Computed values

crystal  symmetry  case  functional  remark  result
ZrRuFeSi  F-43m  -  PBEsol  -  lowest zone-center optical phonon frequency (negative if imaginary) 234.9 1/cm
Nb3Mn2Pd  P4/mmm  -  HSE06  without LO-TO splitting  top zone-centre optical mode 309 1/cm
Cu$_{5}$SnSi  #123  -  HISS  -  density of states N(E) averaged over approximately E$_{F}$ ± 0.2 eV 0.234 states/eV per atom
RbIn4I5  I4/m  +2.25% biaxial strain in the (001) plane  HSE06  -  atomic volume 47.0 Å³ per atom